First-principles data

| Compound | Symmetry | Functional | Index of refraction at 589 nm for light polarized perpendicular to the c-axis | Refractive index nc at 589 nm |
|---|---|---|---|---|
| BaCoO4Si | P63, #173 | r2SCAN+U shifted to the HSE06 gap | 1.77 | 1.75 |